Simulation summary

PW91 predicts that tetragonal Lu₂ScAlO₆ in P4/mmm has a calculated direct band gap of 2.959 eV.

HSE06@PBE predicts that 4H-silicon carbide in P6₃mc (-2.4% biaxial strain in the (0001) plane) has a calculated direct band gap of 4.326 eV. When unstrained SiC (cubic, F-43m) is measured, the smallest direct gap is 6.0 eV (300 K).

DFT (PBEsol) predicts that orthorhombic HfWO₅ in Pmc2₁ (on the lattice of TiWO5) has a calculated direct band gap of 3.195 eV.

DFT (PBEsol) predicts that monoclinic ordered Ga₀.₅Sc₀.₅N in Cm has a calculated direct band gap of 2.778 eV.

HSE06@PBE gives rhombohedral LaAl₃O₆ in R3 (on the lattice of InAl3O6) a calculated direct band gap of 6.732 eV.

DFT-LDA predicts that orthorhombic Na₄AlVO₆ in F222 has a calculated direct band gap of 1.582 eV.

HSE06@PBE predicts that orthorhombic ordered Sn₀.₅Ge₀.₅O₂ in Cmmm (+1.2% uniaxial strain along [010]) has a calculated direct band gap of 2.744 eV.

r2SCANh gives rhombohedral GaLuO₃ in R3 (on the lattice of GaScO3) a calculated direct band gap of 5.275 eV.